Simulation summary

GaN, Cu_Ga defect, charge 0, spin 1, about Cs symmetry, nucleus: Cu with 4 N at 1.96 to 1.99 Å, part of the defect and with the most spin / PBEsol on HSE06 geometries (remark: transition-metal guests' couplings missed their lab check; much of the isotropic part may be the PAW potential's error; the orbital term is left out, and may be large) / copper-63 isotropic hyperfine parameter: -114 MHz
alpha-quartz SiO2 [P3_221], Cu_i-N_O pair, charge +1, spin 1/2, about C1 symmetry, nucleus: Cu with 1 N at 1.82 Å and 3 O at 1.93 to 2.31 Å, part of the defect and with the most spin / PBEsol on HSE06 geometries (remark: transition-metal guests' couplings missed their lab check; much of the isotropic part may be the PAW potential's error; the orbital term is left out, and may be large) / copper-63 isotropic hyperfine parameter: 583 MHz
zinc-blende Si0.5Ge0.5, Cu_Si defect, an ordered alloy, charge 0, spin 1/2, about Cs symmetry, nucleus: Cu with 4 Ge at 2.33 to 2.39 Å, part of the defect, 2.39 Å from the atom with the most spin / DD-PBE0 on HSE06 geometries (remark: transition-metal guests' couplings missed their lab check; not the lowest state that a search found; not HSE06's ground state; probably depends on the cell's size; a mean over unlike nuclei or directions; sensitive to the k-mesh; much of the isotropic part may be the PAW potential's error; rough, as it's sensitive to the k-mesh; the orbital term is left out, and may be large) / copper-63 isotropic hyperfine parameter: -32.9 MHz